{"compound": "α-cristobalite SiO₂(101) with 4.9 single Si-OH groups per nm²", "system": "reaction O-AlEt2* + H2O → O-AlEt(OH)* + C2H6 (co-reactant's ligand exchange; following O-H* + AlEt3 → O-AlEt2* + C2H6; the grafted Al is bonded to one O and one OH of the surface), cell cross-section 1.63 nm² parallel to the surface", "method": "transition-state theory on ωB97M-V//r²SCAN+rVV10", "remark": "r2SCAN+rVV10 missed its lab check on barriers", "log k (base 10, s⁻¹) referenced to the adsorbed state, T = 400 °C": 6.1}